Calculated properties

InGaZnO$_{4}$ quenched into the amorphous state at 270 K ps⁻¹, In atom (neighbours O at 2.12, 2.18, 2.20, 2.21 and 2.32 Å; nearest metal Ga at 3.02 Å; 3.52 Å from the defect) at an O vacancy holding one H (charge 0; as H on metal; the missing O was bonded to 2 In and 2 Zn; nearest metals Zn at 1.9 Å, In at 2.0 Å, In at 2.5 Å, Zn at 2.8 Å and In at 3.5 Å)
functional: r²SCAN
remark: not checked against measurements; a learned potential made the glass; this method's Ga and In couplings were 30 to 70% too small in two measured radicals; the isotropic part lacks core polarization; this form is never the stable one in HSE06
isotropic ¹¹⁵In hyperfine coupling: 213 MHz
principal ¹¹⁵In hyperfine value (smallest in size): 172 MHz
principal ¹¹⁵In hyperfine value (middle in size): 177 MHz
principal ¹¹⁵In hyperfine value (largest in size): 291 MHz